Fe₃Sc₂Si₄ (#14) by r²SCAN → net spin moment 0.00 Bohr magnetons per atom
orthorhombic gadolinium indate by r²SCAN → net spin moment 0.00 Bohr magnetons per atom
Pd₅V (#65) by r²SCAN → net spin moment 0.00 Bohr magnetons per atom
CuCaP₂O₇ (#2) by r²SCAN → net spin moment 0.00 Bohr magnetons per atom
Ba3Am2O7 (I4/mmm) by r²SCAN → net spin moment 0.00 Bohr magnetons per atom
RhIrO4 (I41md) by r²SCAN → net spin moment 0.00 Bohr magnetons per atom
CrCu₃F₈ (#5) by r²SCAN+U → net spin moment 0.08 Bohr magnetons per atom
SrNi2Rh (R3m) by r²SCAN → net spin moment 0.42 Bohr magnetons per atom
ι-Ce₇O₁₂ by r²SCAN+U → net spin moment 0.21 Bohr magnetons per atom
MnCr₄ (#12) by r²SCAN → net spin moment 0.00 Bohr magnetons per atom
Na2CaHgF8 (P2/m) by r²SCAN → net spin moment 0.00 Bohr magnetons per atom
Mn₃OF₅ (#10) by r²SCAN+U → net spin moment 0.00 Bohr magnetons per atom
MnAg₂Sb₂S₆ (#12) by r²SCAN → net spin moment 0.00 Bohr magnetons per atom
PtCoMnV (#47) by r²SCAN → net spin moment 0.70 Bohr magnetons per atom
La₄Si₂Sb (#122) by r²SCAN → net spin moment 0.00 Bohr magnetons per atom
Sc8SiTe3 (Pm) by r²SCAN → net spin moment 0.00 Bohr magnetons per atom